Computed values

Au5Pt2Ba4 (space group P2/m) was studied in DFT-r2SCAN, where its DOS(EF) equals 0.25 per eV per atom. Within r2SCAN+rVV10, Bi3Ag (space group Imm2) is found to have a spectral extent of optical hyperbolicity of 0.00 eV and an average interband ε₂ between 800 and 2500 nm of 56. Within DFT-r2SCAN, GaCu3Sc4 (space group R-3m) is found to have a principal EFG component Vzz at the Ga site of -0.79 ×10²¹ V/m², a Ga quadrupolar asymmetry parameter ηQ of 0.00, a magnitude of the Ga quadrupole coupling constant of 3.29 MHz and a highest pure quadrupole resonance frequency of gallium of 1.64 MHz. CuNaH3 (space group P-1) was studied in r2SCAN + SOC, where its spin splitting ΔEVB equals 0.00 meV, its linear-in-k valence-band spin-splitting parameter equals 0.00 eV Å, its magnitude of the conduction-band spin splitting equals 0.00 meV and its conduction band spin splitting parameter αc equals 0.00 eV Å. Within DFT-r2SCAN, Zn5Cu6Mg (space group Cmmm) is found to have an intraband plasma frequency of 8.14 eV, a √⟨v_F²⟩ of 11.9 ×10⁵ m/s, an interconnect figure of merit ρλ of 9.11 ×10⁻¹⁶ Ω m², a min. plasma freq. of 7.76 eV, a maximum plasma frequency of 8.77 eV and a figure of merit ρλ along the optimal transport axis of 7.92 ×10⁻¹⁶ Ω m². Within r2SCAN+rVV10, C6H6N4S4 (space group C2/c) is found to have a ΔHf of 0.11 eV/atom. Within r2SCAN+rVV10, CeCdCl6 (space group C2/m) is found to have a VB effective density of states at room temperature of 2.7e+20 cm⁻³ and an energy separation ΔE to the next valence band of 0.00 eV. Within DFT-r2SCAN, Fe3Cr (space group Pm-3n) is found to have a reflectance at a wavelength of 450 nm of 53 %, a reflectance at a wavelength of 550 nm of 60 %, a reflectance at a wavelength of 633 nm of 63 % and a reflectance at a wavelength of 650 nm of 64 %. Ir4NiW5 (space group P4/mmm) was studied in DFT-r2SCAN, where its unscreened plasma energy of the conduction electrons equals 6.17 eV, its minimum principal-axis bare plasma energy ħω_p,min equals 4.46 eV, its solar absorptance αs (opaque) equals 37 %, its T_vis of a 10 nm film equals 15 %, its spectral extent of optical hyperbolicity equals 0.00 eV and its average interband ε₂ between 800 and 2500 nm equals 35. Within r2SCAN shifted to the HSE06 gap, AuBiGd2O6 (space group P-1) is found to have a static refractive index n(0) of 2.36, a clamped-ion dielectric permittivity ε(∞) of 5.56, a refractive index n (λ = 589 nm) of 2.58, a long-wavelength refractive-index anisotropy of 0.349, a refractive-index anisotropy at 589 nm of 0.655 and a lowest photon energy with direct absorption coefficient α_dir ≥ 1 μm⁻¹ of 2.21 eV. Within DFT-r2SCAN, SnZn3Sc2 (space group Fmmm) is found to have an intraband plasma frequency of 3.48 eV, a √⟨v_F²⟩ of 3.96 ×10⁵ m/s, an interconnect figure of merit ρλ of 17.6 ×10⁻¹⁶ Ω m², a min. plasma freq. of 3.28 eV, a maximum plasma frequency of 3.60 eV and a figure of merit ρλ along the optimal transport axis of 16.1 ×10⁻¹⁶ Ω m². Within DFT-r2SCAN, Y3Ge2 (space group P4/mbm) is found to have a distance between nearest germanium atoms of 2.66 Å and a nearest-neighbour bond length d(Y–Ge) of 3.00 Å.